First-principles data

r²SCAN+rVV10 predicts that AuSO4 (gold(II) sulfate) (P-1, No. 2) has a hole DOS mass mdh of 5.0 m_0, an effective density of states at the valence band edge at room temperature of 2.8e+20 per cm³ and an E(VB) − E(VB−1) of 0.69 eV. r²SCAN+rVV10 gives CaBi2O(BO3)2 (Pnma, No. 62) a hole DOS mass mdh of 0.95 m_0, an effective density of states at the valence band edge at room temperature of 2.3e+19 per cm³ and an E(VB) − E(VB−1) of 0.12 eV. r²SCAN+rVV10 predicts that Ga2AlTe3 (C2/m) has a hole DOS mass mdh of 1.1 m_0, an effective density of states at the valence band edge at room temperature of 3e+19 per cm³ and an E(VB) − E(VB−1) of 0.10 eV. r²SCAN+rVV10 predicts that GeHSe (Immm) has a hole DOS mass mdh of 0.64 m_0, an effective density of states at the valence band edge at room temperature of 1.3e+19 per cm³ and an E(VB) − E(VB−1) of 0.99 eV. r²SCAN+rVV10 gives indium zirconium fluoride (In2ZrF6) (C2/m, No. 12) a hole DOS mass mdh of 1.1 m_0, an effective density of states at the valence band edge at room temperature of 2.8e+19 per cm³ and an E(VB) − E(VB−1) of 2.40 eV. r²SCAN+rVV10 predicts that In3(BF4)F2 (Cmcm, No. 63) has a hole DOS mass mdh of 2.0 m_0, an effective density of states at the valence band edge at room temperature of 7.1e+19 per cm³ and an E(VB) − E(VB−1) of 0.09 eV. r²SCAN+rVV10 gives C2H3AgN3O4Re (P-1, No. 2) a hole DOS mass mdh of 8.4 m_0, an effective density of states at the valence band edge at room temperature of 6.1e+20 per cm³ and an E(VB) − E(VB−1) of 0.00 eV. r²SCAN+rVV10 predicts that ZrOF2 (zirconium oxydifluoride) (Pca21, No. 29) has a hole DOS mass mdh of 4.5 m_0, an effective density of states at the valence band edge at room temperature of 2.4e+20 per cm³ and an E(VB) − E(VB−1) of 0.05 eV. r²SCAN+rVV10 predicts that bismuth ruthenium oxide (BiRuO5) (P1, No. 1) has a hole DOS mass mdh of 7.2 m_0, an effective density of states at the valence band edge at room temperature of 4.8e+20 per cm³ and an energy offset ΔE to the next same-spin valence band of 0.01 eV. r²SCAN+rVV10 predicts that BSeF (Pm) has a hole DOS mass mdh of 1.6 m_0, an effective density of states at the valence band edge at room temperature of 4.9e+19 per cm³ and an E(VB) − E(VB−1) of 0.80 eV. r²SCAN+rVV10 gives ordered CdBr0.5Cl1.5 (Pm, No. 6) a hole DOS mass mdh of 4.2 m_0, an effective density of states at the valence band edge at room temperature of 2.2e+20 per cm³ and an E(VB) − E(VB−1) of 0.02 eV. r²SCAN+rVV10 predicts that C4H14Cl2NO8Sm (P21, No. 4) has a hole DOS mass mdh of 10 m_0, an effective density of states at the valence band edge at room temperature of 7.9e+20 per cm³ and an E(VB) − E(VB−1) of 0.00 eV.